Calculations on the band of the antisymmetric Si-O stretch of O bonded to two Si (the higher in wavenumber of 2 such; one mode per cell) at the reacting site after the step O-H* + O-Si(nPr)Cl2* → (O)2Si(nPr)Cl* + HCl (earlier: Si(nPr)Cl3 binds at O-H and loses Cl as HCl) on amorphous SiO2 slab bearing 4.1 OH per square nanometer of surface (1.5 nm² supercell) with DFT-PBEsol (remark: one small patch, and a learned potential made the glass; the product may have lower forms) yield a bond length averaged over the stretching bonds of 1.640 angstrom. With rev-vdW-DF2, we obtain for the band of the Hf-O stretch of OH bonded to three Hf (mixed with the symmetric Hf-O stretch of OH bonded to two Hf; the higher in wavenumber of 2 such; one mode per cell) at the reacting site before the step O-H* + O-HfCl3* → (O)2HfCl2* + HCl (earlier: HfCl4 binds at O-H and loses Cl as HCl; one surface proton had also moved) on hydroxylated m-HfO2(001) (7.6 μ-OH per nm²) (1.1 nm² supercell) a bond length averaged over the stretching bonds of 2.133 angstrom. With rev-vdW-DF2, we obtain for the band of the Si-H stretch of SiH3 bonded to O (the 2nd highest in wavenumber of 3 such; one mode per cell) at the reacting site before the step O-H* + O-SiH3* → (O)2SiH2* + H2 (earlier: SiH3(NiPr2) binds at O-H and loses NiPr2 as HNiPr2) on amorphous InGaZnO4 with 6.9 OH per nm² (1.2 nm² cell) (remark: one small patch, and a learned potential made the glass) a bond length averaged over the stretching bonds of 1.502 angstrom. Calculations on the band of the Si-O stretch of O bonded to Hf and Si (mixed with the symmetric Hf-O stretch of O bonded to Hf and Si; the higher in wavenumber of 2 such; one mode per cell) at the reacting site after the step O-H* + O-HfCl3* → (O)2HfCl2* + HCl (earlier: HfCl4 binds at O-H and loses Cl as HCl) on Si(100)-(2×1), with one OH and one H on each dimer, and every OH on the same side of the row (1.2 nm² cell) with DFT-PBEsol (remark: the product may have lower forms) yield a bond length averaged over the stretching bonds of 1.681 angstrom.